Computed values

| Formula | Case | Functional | Remark | Transition-state energy relative to the separated reactants [eV] | Transition-state energy relative to the adsorbed state [eV] |
|---|---|---|---|---|---|
| amorphous SiO2 with 4.1 OH per nm² | reaction [C8H11O2Si]* + Ru(tmm)(CO)3 → [C8H11O2Si]Ru(tmm)(CO)2* + CO (Ru(tmm)(CO)3 = tricarbonyl(trimethylenemethane)ruthenium) at a full inhibitor layer of trimethoxy(phenyl)silane (bound by SiPh(OMe)3 + H* → SiC8H11O2* + CH4O; 2.1 per nm²), 1.45 nm² cell | HSE06-D3(BJ)//r2SCAN+rVV10 | not checked against measurements; an unconfirmed saddle; one patch of a glass that a learned potential made; the slab has a lower form | 1.20 | 1.89 |